With the study of doping limits (r2SCAN+rVV10, against HSE06's band edges), we obtain for In₆AlAs₇ (R3) a VBM-referenced Fermi energy at the hole-doping limit of -0.43 eV and an n-type dopability limit below the conduction-band minimum (CBM) of -0.97 eV.
With the study of doping limits (r2SCAN+rVV10, against HSE06's band edges), we obtain for GaS (C2/m) a VBM-referenced Fermi energy at the hole-doping limit of -0.16 eV.
With the study of doping limits (r2SCAN, against HSE06's band edges), we obtain for SrCu2HfO4 (P2/c) a VBM-referenced Fermi energy at the hole-doping limit of -0.27 eV and an n-type dopability limit below the conduction-band minimum (CBM) of 1.93 eV.
With the study of doping limits (r2SCAN, against HSE06's band edges), we obtain for Mg2AlGe2P5 (C2221) a VBM-referenced Fermi energy at the hole-doping limit of 0.92 eV, an n-type dopability limit below the conduction-band minimum (CBM) of 0.66 eV and a lower of the two doping limits, each measured into the gap from its band edge of 0.66 eV.
With the study of doping limits (r2SCAN, against HSE06's band edges), we obtain for cubic perovskite BaZrO₃ a VBM-referenced Fermi energy at the hole-doping limit of 0.88 eV.
With the study of doping limits (r2SCAN+rVV10, against HSE06's band edges), we obtain for LiScNiGe (F-43m) a VBM-referenced Fermi energy at the hole-doping limit of -0.65 eV and an n-type dopability limit below the conduction-band minimum (CBM) of 0.72 eV.
Calculations on Ca4Al2Sb2Se3 (R-3m) with the study of doping limits (r2SCAN, against HSE06's band edges) yield a VBM-referenced Fermi energy at the hole-doping limit of -0.41 eV and an n-type dopability limit below the conduction-band minimum (CBM) of 0.39 eV.
With the study of doping limits (r2SCAN, against HSE06's band edges), we obtain for Li2MgGa4Te8 (P1) a VBM-referenced Fermi energy at the hole-doping limit of 0.63 eV, an n-type dopability limit below the conduction-band minimum (CBM) of 1.13 eV and a lower of the two doping limits, each measured into the gap from its band edge of 0.63 eV.
Calculations on BaO (F4̄3m) with the study of doping limits (r2SCAN, against HSE06's band edges) yield a VBM-referenced Fermi energy at the hole-doping limit of -0.07 eV and an n-type dopability limit below the conduction-band minimum (CBM) of -0.99 eV.
With the study of doping limits (r2SCAN, against HSE06's band edges), we obtain for PbAs₂O₆ (P3̄1m) a VBM-referenced Fermi energy at the hole-doping limit of 0.54 eV and an n-type dopability limit below the conduction-band minimum (CBM) of 1.03 eV.
With the study of doping limits (r2SCAN+rVV10, against HSE06's band edges), we obtain for In4TeSe3 (R-3m) a VBM-referenced Fermi energy at the hole-doping limit of -0.35 eV.
Calculations on chalcopyrite ZnSnN₂ (I4̄2d) with the study of doping limits (r2SCAN+rVV10, against HSE06's band edges) yield a VBM-referenced Fermi energy at the hole-doping limit of 0.87 eV and an n-type dopability limit below the conduction-band minimum (CBM) of -1.14 eV.
Calculations on Tl10Sr12O17 (C2/m) with the study of doping limits (r2SCAN+rVV10, against HSE06's band edges) yield a VBM-referenced Fermi energy at the hole-doping limit of 0.65 eV, an n-type dopability limit below the conduction-band minimum (CBM) of 0.75 eV and a lower of the two doping limits, each measured into the gap from its band edge of 0.65 eV.
Calculations on body-centered tetragonal NbO₂ (I4₁/a) with the study of doping limits (r2SCAN, against HSE06's band edges) yield a VBM-referenced Fermi energy at the hole-doping limit of 0.39 eV and an n-type dopability limit below the conduction-band minimum (CBM) of -0.23 eV.
Calculations on Li₂GeI₂Br₂ (R3̄m) with the study of doping limits (r2SCAN+rVV10, against HSE06's band edges) yield a VBM-referenced Fermi energy at the hole-doping limit of 0.34 eV, an n-type dopability limit below the conduction-band minimum (CBM) of 1.44 eV and a lower of the two doping limits, each measured into the gap from its band edge of 0.34 eV.
With the study of doping limits (r2SCAN, against HSE06's band edges), we obtain for CsAgTe (Pmma) a VBM-referenced Fermi energy at the hole-doping limit of 0.25 eV, an n-type dopability limit below the conduction-band minimum (CBM) of 0.64 eV and a lower of the two doping limits, each measured into the gap from its band edge of 0.25 eV.
Calculations on CuAl₃TeS₄ (C2) with the study of doping limits (r2SCAN, against HSE06's band edges) yield a VBM-referenced Fermi energy at the hole-doping limit of 0.65 eV, an n-type dopability limit below the conduction-band minimum (CBM) of 1.05 eV and a lower of the two doping limits, each measured into the gap from its band edge of 0.65 eV.
With the study of doping limits (r2SCAN, against HSE06's band edges), we obtain for KNaTa2O6 (R3m) a VBM-referenced Fermi energy at the hole-doping limit of 1.05 eV and an n-type dopability limit below the conduction-band minimum (CBM) of -0.75 eV.
Calculations on CsInO₂ (R3̄m) with the study of doping limits (r2SCAN, against HSE06's band edges) yield a VBM-referenced Fermi energy at the hole-doping limit of 1.01 eV and an n-type dopability limit below the conduction-band minimum (CBM) of 1.04 eV.
With the study of doping limits (r2SCAN, against HSE06's band edges), we obtain for ordered Sn₀.₁Ge₀.₇Si₀.₂ (P2₁) a VBM-referenced Fermi energy at the hole-doping limit of -1.56 eV and an n-type dopability limit below the conduction-band minimum (CBM) of -0.67 eV.
With the study of doping limits (r2SCAN, against HSE06's band edges), we obtain for Mg₇HgCd₁₆Zn₈O₃₂ (C2/m) a VBM-referenced Fermi energy at the hole-doping limit of 0.51 eV and an n-type dopability limit below the conduction-band minimum (CBM) of -0.10 eV.
With the study of doping limits (r2SCAN, against HSE06's band edges), we obtain for Ac4O5Te (P-3m1) a VBM-referenced Fermi energy at the hole-doping limit of -0.31 eV and an n-type dopability limit below the conduction-band minimum (CBM) of -0.54 eV.
With the study of doping limits (r2SCAN, against HSE06's band edges), we obtain for cubic KBiO₃ (Pn3̄) a VBM-referenced Fermi energy at the hole-doping limit of 1.89 eV.
With the study of doping limits (r2SCAN, against HSE06's band edges), we obtain for CuScW₂O₈ (C2/c) a VBM-referenced Fermi energy at the hole-doping limit of 0.11 eV and an n-type dopability limit below the conduction-band minimum (CBM) of 1.14 eV.